ordered MgS₀.₅Te₀.₅ [I4̄2d], at 3 GPa
functional: HSE06 hybrid DFT
calculated band gap: 3.58 eV

BeZnSe₂ [P4̄m2]
functional: HSE06 hybrid DFT
calculated band gap: 3.52 eV

Ca₃ZnO₄ [Pm3̄m]
functional: AM05
calculated band gap: 1.29 eV

LiAlSnS₄ [I4̄]
functional: HISS
calculated band gap: 4.36 eV